First-principles data

- GdFeGa2 (Cmmm): PBE DOS within ~0.2 eV of EF 0.808 states/eV per atom, spin polarization near the Fermi level -27.16 %, maximum spin magnetic moment on a single atom 6.774 μ_B